At the ωB97M-V/SMD//B3LYP-D4 level, the reaction of the HF2⁻ anion with MoO2(OH)–OMoO2OH (model compound for MoO3) that cleaves the Mo–O linkage in water (extra explicit waters: 3, etchant: 1 M, path: new group binds to the metal first) (remark: this method missed its lab check; the change with temperature is unreliable; rough, as its top isn't a saddle; the metal has fewer neighbors than in many solids, so may react far more easily than its film; the metal may hold too few waters; ωB97M-V's barriers on metals are below measured ones; forms with a further bridge, which can be much lower, were left out) shows a Gibbs energy of activation at 80 °C taken as the largest increase from the reactants or any preceding minimum of 42.7 kJ/mol and a log10 of the pseudo-first-order Eyring rate constant per bond in s⁻¹ at 80 °C and 1 mol/L etchant of 6.6. At the r2SCAN+rVV10 level, vacancy-compensated Sr-doped ZrO2 (monoclinic, P21/c) with 3.12% Sr on cation sites and 1.56% vacancies on O sites (coherent with the (111) plane of the polar phase at +1% biaxial strain, in its own most stable orientation, one SQS supercell (Zr31SrO63)) shows a Sr effective coordination number of 5.8, a mean bond length around Sr of 2.416 angstrom, a Zr effective coordination number of 6.6, a mean bond length around Zr of 2.132 angstrom, an O effective coordination number of 3.3 and a mean bond length around O of 2.131 angstrom. According to CCSD(T)//PBE0-D3(BJ), the gas-phase reaction GaCl2(OiPr) → GaCl(OiPr) + Cl (remark: not checked against measurements) has a BDE at 298 K of 412.9 kJ/mol. At the ωB97M-V//PBE0-D3(BJ) level, the gas-phase reaction WBr4 + NH3 → WBr3(NH2) + HBr (remark: not checked against measurements; the barrier from the reactants' complex may be much higher) shows a ΔH^‡ at 298 K for one step, referenced to isolated reactants of 52.8 kJ/mol, a one-step free-energy barrier at T = 298 K and p = 1 bar, measured from the isolated reactants of 92 kJ/mol, a one-step free-energy barrier at T = 500 K and p = 1 bar, measured from the isolated reactants of 119 kJ/mol and a one-step free-energy barrier at T = 700 K and p = 1 bar, measured from the isolated reactants of 145 kJ/mol. At the RPA@PBEsol//r2SCAN+rVV10 level, HNMe2 adsorbed on hydroxylated anatase TiO2(001), with 4.7 terminal OH per nm² (molecular adsorption, coverage 0.78 nm⁻²) (remark: not checked against measurements; the real surface's reconstruction is left out; at best metastable, as a reacted form is lower in r2SCAN+rVV10) shows an adsorption energy E_ads (negative = exothermic) of -1.09 eV. According to LAK on r2SCAN geometries, an O atom (bonded to 2 Ga and 1 Zn; 3.58 Å from the defect) at interstitial H (charge -1; as H on metal; nearest metals In at 1.7 Å, Ga at 1.9 Å, Ga at 2.9 Å, In at 3.4 Å and In at 3.5 Å) in am-InGaZnO4 (remark: such values missed their lab check; a learned potential made the glass; usually not the lowest form at this charge) has an oxygen-17 quadrupolar coupling C_Q of 5.38 MHz. According to rev-vdW-DF2, *CH3CH2CH2 → *CH3CH2CH + *H over Ir(211) (remark: this method missed its lab check) has an activation barrier relative to the adsorbed reactant of 0.11 eV. According to r2SCAN-D4//ωB97X-D3(BJ), gaseous Hf(EtCp)⁻ (triplet, anion of: (ethylcyclopentadienyl)hafnium) (remark: a ground state's spin is unsure) has an electronic energy difference (singlet minus triplet) of 0.32 eV.